DFT (LDA) predicts that Hf3CN2 (P-3m1) has a ΔHf of -1.9 eV/atom.

WC gives KAg2PSe4 (I-42m) a ΔHf of -0.4 eV/atom.

RPA@r2SCAN predicts that BaMgBiH (P3m1) has a ΔHf of -0.8 eV/atom.

DFT-PBEsol gives Sc3HfSn2C2 (P3m1) a ΔHf of -0.8 eV/atom.

r2SCAN+D3(BJ) gives Y4VP2Se (P2/m) (remark: doubtful: it includes the strain energy of another functional's geometry) a ΔHf of -1.2 eV/atom.

DFT-PBEsol gives Ni2AlSi (Fm-3m) a ΔHf of -0.6 eV/atom.

PET-MAD-S 1.6 (machine-learned potential) gives Ti2W5 (R-3m) a ΔHf of -0.1 eV/atom.

MACE-MPA-0 (machine-learned potential) predicts that ZnZrO3 (R3c) has a ΔHf of -2.7 eV/atom.

DFT-r2SCAN gives wurtz-stannite MnCu2SiS4 a ΔHf of -0.7 eV/atom.

DFT-r2SCAN gives V2CoSi2 (Immm) a ΔHf of -0.5 eV/atom.

DFT-PBEsol gives Sc5In3N8 (Pmmm) a ΔHf of -1.2 eV/atom.

DFT-PBEsol gives KMg4Sb3 (P4/mmm) a ΔHf of -0.5 eV/atom.